Simulation summary

We ran DFT-PBE on the (110) Si3C2Ge surface [C222_1] (4.5 Å film) (remark: doubtful: it includes the strain energy of another functional's geometry) and found that its surface energy is 1.17 J m-2.
We ran BLYP on the (001) MgCuAl2 surface [Cmcm] (3.5 Å film) (remark: doubtful: it includes the strain energy of another functional's geometry) and found that its surface energy is 1.06 J m-2.
We ran DFT-PBEsol on the (100) PtNi3Al4 surface [Cmmm] (11.6 Å film) and found that its surface energy is 2.35 J m-2.
When the (11-20) Al2NP surface [P3m1] (10.5 Å film) is calculated with PET-OMat-S (machine-learned potential), the surface energy is 0.22 J m-2.
When the (11-20) surface of TiTaC [R3m] (6.2 Å film) is calculated with PET-OMat-S (machine-learned potential), the surface energy is 2.95 J m-2.
We ran DFT-r2SCAN on the (010) Na2CoSnO4 surface [C2/m] (4.7 Å film) (remark: doubtful: it includes the strain energy of another functional's geometry) and found that its surface energy is 1.36 J m-2.
When the (101) surface of Ta2Si [I4/mcm] (3.9 Å film) is calculated with DFT-PBEsol, the surface energy is 2.71 J m-2.
We ran PET-OMat-S (machine-learned potential) on the (010) Ni2GeSi surface [P2_1/m] (5.0 Å film) and found that its surface energy is 1.46 J m-2.
When the (10-10) CdZrN2 surface [R-3m] (5.7 Å film) is calculated with PET-MAD-S 1.6 (machine-learned potential), the surface energy is 2.08 J m-2.
We ran DFT-PBEsol on the (0001) C40 CrSi2 surface [P6_222] (10.5 Å film) and found that its surface energy is 2.14 J m-2.
We ran PW91 on the (100) Cu4Al3 surface [C2/m] (12.7 Å film) (remark: doubtful: it includes the strain energy of another functional's geometry) and found that its surface energy is 1.49 J m-2.
We ran PET-OMat-S (machine-learned potential) on the (11-20) Sn2Si3C4Ge surface [P3m1] (3.4 Å film) and found that its surface energy is 0.90 J m-2.
When the (001) scheelite-type SrMoO4 surface (6.1 Å film) is calculated with DFT-r2SCAN, the surface energy is 0.51 J m-2.
We ran DFT-PBE on the (010) Co4Pd surface [Immm] (7.1 Å film) and found that its surface energy is 2.19 J m-2.
When the (0001) β-Ge3N4 surface (7.7 Å film) is calculated with DFT-PBEsol, the surface energy is 2.17 J m-2.
When the (001) bcc Mo surface (12.6 Å film) is calculated with spline MEAM (force field), the surface energy is 2.88 J m-2. Measurements on Mo (Im-3m) find a mean surface energy of 1.96 J/m² (solid at melting point).
When the (11-20) surface of Sn2GeSeTe2 [P3m1] (8.5 Å film) is calculated with optB86b-vdW (remark: doubtful: it includes the strain energy of another functional's geometry), the surface energy is 0.43 J m-2.
When the (001) Sc2AlN3 surface [Immm] (4.6 Å film) is calculated with SevenNet-l3i5 (machine-learned potential), the surface energy is 2.37 J m-2.
When the (110) surface of Sc2GaAlN4 [P4/mmm] (10.8 Å film) is calculated with SCAN (remark: doubtful: it includes the strain energy of another functional's geometry), the surface energy is 1.06 J m-2.
We ran bond-order (force field) on the (110) sphalerite ZnTe surface (15.3 Å film) and found that its surface energy is 0.74 J m-2. In experiments on it, the surface energy is 0.56 J/m² ((110) face, fracture energy, fracture experiments).
We ran SevenNet-0 (machine-learned potential) on the (100) surface of D022 VNi3 [I4/mmm] (5.2 Å film) and found that its surface energy is 2.28 J m-2.
We ran vdW-DF2 on the (010) NiSi surface [Pmmn] (9.8 Å film) (remark: doubtful: it includes the strain energy of another functional's geometry) and found that its surface energy is 1.07 J m-2.
We ran DFT-r2SCAN on the (010) GaAlSb2 surface [Cm] (8.4 Å film) (remark: doubtful: it includes the strain energy of another functional's geometry) and found that its surface energy is 0.44 J m-2.
When the (110) Co2FeAl surface [P4/mmm] (6.1 Å film) is calculated with MACE-MPA-0 (machine-learned potential), the surface energy is 2.12 J m-2.